Computed values

Q: What does r2SCAN+D3(BJ) give for P substituting for Se in SiSe2 (space group C2/c) (1 in 24)?
A: The calculated maximum gap around the Fermi energy is 1.116 eV and the calculated E_LUMO − E_HOMO is 0.791 eV.
Measurements on undoped SiSe2 (phase not stated) find a band gap of 2.4 eV.

Task: estimate the DFT-r2SCAN result for the point defect Nb_{Hf} in HfSiC2 (space group R3m, #160) (under +2.25% of biaxial strain in the (0001) plane (on the ordered crystal's own axes), 1 in 7).
Answer: calculated maximum gap around the Fermi energy 1.482 eV and calculated E_LUMO − E_HOMO 0.000 eV

Q: What does DFT-PBE give for the neutral point defect Va_{In} (site 2 of 2) in a sheet of BiIn2SbTe6 (20-atom cell) (remark: doubtful: the moment doesn't fit the electron count, so bands are partly filled on this k-mesh)?
A: The calculated maximum gap around the Fermi energy is 0.298 eV and the calculated E_LUMO − E_HOMO is 0.000 eV.

Q: What does DFT-PBEsol give for the neutral point defect Va_{Zn} in MgZnO2 (space group R-3m, #166) (under -3% of biaxial strain in the (0001) plane ({111} on the underlying cubic axes), 28-atom cell) (remark: doubtful: the moment doesn't fit the electron count, so bands are partly filled on this k-mesh)?
A: The calculated maximum gap around the Fermi energy is 3.144 eV and the calculated E_LUMO − E_HOMO is 0.000 eV.
In the lab, Mg0.5Zn0.5O (alloy) shows a band gap of 4.5 eV (film, metastable solid solution).

Task: estimate the DFT-PBE result for Cu2O (space group Pn-3m).
Answer: calculated maximum gap around the Fermi energy 0.583 eV and calculated E_LUMO − E_HOMO 0.583 eV
In the lab, it shows a band gap of 2.2 eV (0 K).

Task: estimate the PBE+D3(BJ) result for the neutral point defect Se_{Ga} (site 6 of 6) in Ga6TeSe5 (space group Cm, #8) (36-atom cell).
Answer: calculated maximum gap around the Fermi energy 0.545 eV and calculated E_LUMO − E_HOMO 0.000 eV

Task: estimate the PBE+D3(BJ) result for the point defect Cl_{S} (site 7 of 7) in Sn4S7Se (space group P3m1, #156) (1 in 21).
Answer: calculated maximum gap around the Fermi energy 0.535 eV and calculated E_LUMO − E_HOMO 0.000 eV

Q: What does HSE06@PBE give for the neutral point defect Va_{O} (next to 3 La and 1 Y) in La2YLuO6 (space group P3m1, #156) (30-atom cell)?
A: The calculated maximum gap around the Fermi energy is 4.133 eV and the calculated E_LUMO − E_HOMO is 1.323 eV.

Task: estimate the DFT-PBEsol result for GeSi2 (space group Cm).
Answer: calculated maximum gap around the Fermi energy 0.283 eV and calculated E_LUMO − E_HOMO 0.283 eV

Q: What does DFT-PBEsol give for the point defect P_{Te} (site 1 of 6) in a sheet of BiSb3Te6 (1 in 12)?
A: The calculated maximum gap around the Fermi energy is 0.711 eV and the calculated E_LUMO − E_HOMO is 0.000 eV.

Q: What does DFT-PBE give for Si substituting for Al in CuAu-ordered AlGaN2 (space group P-4m2) (1 in 8)?
A: The calculated maximum gap around the Fermi energy is 2.813 eV and the calculated E_LUMO − E_HOMO is 0.000 eV.

Q: What does DFT-PBE give for the neutral point defect Tl_{i} in TlI (space group I4/mmm, #139) (under +1% of biaxial strain in the (001) plane, 32-atom cell)?
A: The calculated maximum gap around the Fermi energy is 2.076 eV and the calculated E_LUMO − E_HOMO is 0.000 eV.
Experiment gives undoped TlI (Cmcm) a band gap of 2.79 eV.